Simulation summary

When Mn3N (phase not stated) is measured, the formation enthalpy is -0.338 eV/atom (298 K). Calculations on Mn₃N (Amm2) with r²SCAN yield an E_f of -0.32 eV per atom. Calculations on Zn on In's site in InN (F-43m) with r2SCAN with HSE06 band edges yield a trap level Et − Ev (-1/0) of 0.20 eV and a trap depth Ec − Et (-1/0) of 0.27 eV. With r²SCAN, we obtain for the (10-11) surface of ScS (scandium monosulphide) (P6₃/mmc) (S termination above Sc and S and, on the other side, Sc termination above S) an average surface energy of 1.06 J/m^2 and an average of the principal surface stresses (mean of both faces, tension positive) of 0.9 N/m. With r²SCAN, we obtain for a dilute Al solute in Co4Pt5 (I4/mmm) (remark: it replaces Co; with a chemical potential of -0.1 eV for the replaced atom) a solution enthalpy referenced to the pure solute element of -2.02 eV.